At the DFT (r2SCAN) level, CrCoAs (P-62m) shows an unscreened free-electron (Drude) plasma energy of 2.46 eV, a minimum unscreened plasma energy over polarizations of 2.15 eV, a lowest plasmon frequency of 20.89 eV, an absorptance averaged over the solar spectrum in the opaque limit of 49 %, a T_vis of a 10 nm film of 22 % and a spectral width of the hyperbolic regime of 0.00 eV.
At the DFT (r2SCAN) level, BaBiGaO4 (P21/m) shows a DOS effective mass md* of the conduction band of 3.1 m_0, an effective density of states in the conduction band at 300 K of 1.4e+20 per cm³, a CB1–CB2 separation of 0.00 eV, a hole effective mass of 10 m_0, a hole DOS mass mdh of 17 m_0 and an effective density of states for holes at T = 300 K of 1.8e+21 per cm³.
According to DFT (r2SCAN), In2Na3O6Rh (C2/m) has an occupation n_5s per In atom of 0.6, a band center ε_5s − E_VBM of occupied In states of -5.65 eV, an occupation n_5p per In atom of 0.7, a band center ε_5p − E_VBM of occupied In states of -4.30 eV, an occupation n_4d per Rh atom of 7.4 and a band center ε_4d − E_VBM of occupied Rh states of -1.84 eV.
At the DFT (r2SCAN) level, Bi3Rh4SnSr2 (P-4m2) shows a ρλ product along the least favorable axis of 38.5 ×10⁻¹⁶ Ω m² and a transport spin polarisation of 12 %.
In experiments on GaTe (monoclinic, C2/m), the hole mass is 1.34 m_e. At the r²SCAN+rVV10 level, GaTe (R-3m) shows a valence-band hole effective mass within the ab plane of 0.80 m_0 and a hole effective mass along [001] of 0.11 m_0.
According to r²SCAN+rVV10, HgIn2SSe3 (P1) has a band center ε_4p − E_VBM of occupied Se states of -2.10 eV, an occupation n_3p per S atom of 4.7 and a band center ε_3p − E_VBM of occupied S states of -2.35 eV.
According to r²SCAN+rVV10, CaSb2Zn (I4/mmm) has a mean Bader effective charge QB of Ca of 1.40 e, a mean Bader effective charge QB of Zn of 0.28 e and a mean Bader effective charge QB of Sb of -0.84 e.
At the DFT (r2SCAN) level, Mo4Ta5Zn (P4/mmm) shows a Ta 5d partial density of states at the Fermi level per eV per Ta atom of 0.48, a Mo 4d partial density of states at the Fermi level per eV per Mo atom of 0.64 and a Zn 3d partial density of states at the Fermi level per eV per Zn atom of 0.022.
At the r²SCAN+rVV10 level, Ba2Sb (Cmcm) shows an average volume per atom of 45 Å3/atom.
At the r²SCAN+rVV10 level, AsAu2Te (Cm) shows an Au 5d partial density of states at the Fermi level per eV per Au atom of 0.095, an As 4s partial density of states at the Fermi level per eV per As atom of 0.023, an As 4p partial density of states at the Fermi level per eV per As atom of 0.36, a Te 5s partial density of states at the Fermi level per eV per Te atom of 0.008 and a Te 5p partial density of states at the Fermi level per eV per Te atom of 0.50.
At the r²SCAN+rVV10 level, I8Rb2Ta (C2/m) shows a rubidium electric field gradient (Vzz) of -4.50 ×10²¹ V/m², a Rb quadrupolar asymmetry parameter ηQ of 0.75, an absolute value of the nuclear quadrupole coupling constant of rubidium of 14.5 MHz, a highest Rb NQR frequency of 7.91 MHz, a tantalum electric field gradient (Vzz) of 8.50 ×10²¹ V/m² and a Ta quadrupolar asymmetry parameter ηQ of 0.16.
At the hybrid DFT (HSE06) level, Ba2Mn4O11Y2 (Cmmm) shows a calculated band-gap energy of 2.8 eV.
According to r²SCAN+rVV10 shifted to the HSE06 gap, PaPb2S6Sc (R3) has a calculated E_onset − Eg of 0.35 eV, a direct optical absorption onset E_onset at 10 μm⁻¹ of 2.93 eV, an α_direct at λ = 589 nm of 0.00 per μm and a η_max of an ideal 0.5 μm thick solar cell (direct transitions only) of 7.1 %.
According to DFT (r2SCAN), Pd4Sn6Y (I-42m) has a density of states at the Fermi level of 0.48 per eV per atom.
According to DFT (r2SCAN), the 121Sb Mössbauer spectrum of SbTiV (I4/mmm) has a Sb Mössbauer isomer shift with respect to InSb of 2.40 mm/s, a Sb Mössbauer quadrupole coupling constant e²qQ of 0.69 mm/s, an antimony electric field gradient (Vzz) of -1.56 ×10²¹ V/m² and a Sb quadrupolar asymmetry parameter ηQ of 0.00.
At the DFT (r2SCAN) level, Ag3Au4Ga2 (C2/m) shows an unscreened free-electron (Drude) plasma energy of 7.21 eV, a minimum unscreened plasma energy over polarizations of 6.54 eV, a localized surface plasmon resonance quality factor −ε1/ε2 at 633 nm of 1.8, an absorptance averaged over the solar spectrum in the opaque limit of 21 %, a T_vis of a 10 nm film of 34 % and a spectral width of the hyperbolic regime of 0.00 eV.